Calculated properties

* La2GeTe [#131]: r2SCAN+rVV10 density 6.10 g/cc, E_compound − E_competing phases 18 meV/atom, cohesive energy Ec 5.23 eV atom⁻¹, DOS at EF 0.10 per eV per atom
* KSr2Cr4P4 [#129]: r2SCAN+rVV10 density 3.67 g/cc, E_compound − E_competing phases 40 meV/atom, cohesive energy Ec 3.80 eV atom⁻¹, DOS at EF 0.57 per eV per atom